{"compound": "wurtzite AlN", "space_group": "P6₃mc, #186", "system": "Ge-Y pair (Ge(Al)–Y(Al)), charge 0, spin 1/2, about C1 symmetry, nucleus: Al with 4 N at 1.83 to 1.91 Å, 3.19 Å from the atom with the most spin", "method": "DD-PBE0 on HSE06 geometries", "remark": "this charge is never the stable one", "quadrupole coupling eQVzz/h of ²⁷Al [MHz]": 3.34, "net spin on the atom (in its Voronoi cell) [electrons]": 0.009}